First-principles data

MgTl2SiP4 (I-42m, #121) by r2SCAN => net magnetic moment μ 0.00 μ_B/atom
MgCdTe2 (R32) by r²SCAN+rVV10 => net magnetic moment μ 0.00 μ_B/atom
Ag2Mn(CO3)2 (R-3) by r²SCAN+U+rVV10 => net magnetic moment μ 0.00 μ_B/atom
ε-nickel nitride by r2SCAN => net magnetic moment μ 0.00 μ_B/atom
ditantalum silicide (Ta2Si) (I4/mcm, #140) by PBEsol => net magnetic moment μ 0.00 μ_B/atom
LiGeSeS (C2/m, #12) by r²SCAN+D4 => net magnetic moment μ 0.00 μ_B/atom
titanium monosulfide (TiS) (P4/nmm, #129) by r²SCAN+rVV10 => net magnetic moment μ 0.00 μ_B/atom
CuAu-ordered copper aluminum disulfide by r2SCAN => net magnetic moment μ 0.00 μ_B/atom
CsKAl6O4N4 (P-421m) by r²SCAN+rVV10 => net magnetic moment μ 0.00 μ_B/atom
CoNi2Ir5 (P-4m2, #115) by r2SCAN => net magnetic moment μ 0.00 μ_B/atom
Mg4Zn4As2Te3Se2 (R3m, #160) by r²SCAN+rVV10 => net magnetic moment μ 0.00 μ_B/atom
MnSn (Pnma, #62) by r2SCAN => net magnetic moment μ 0.00 μ_B/atom
Li16Ni4MoO4(PO4)7 (P1, #1) by r²SCAN+U (remark: the magnetic order is undecided) => net magnetic moment μ 0.02 μ_B/atom
Co3Ni2 (P4132) by r2SCAN => net magnetic moment μ 1.40 μ_B/atom; vs measured: Co0.6Ni0.4 (alloy, Fm-3m): saturation moment per atom = 1.33 μB
MgNi7Hf4O16 (R-3m, #166) by HSE06 (remark: the magnetic order is undecided) => net magnetic moment μ 0.50 μ_B/atom
FePd2Au2 (I4/mmm) by r2SCAN (remark: the magnetic order is undecided) => net magnetic moment μ 0.00 μ_B/atom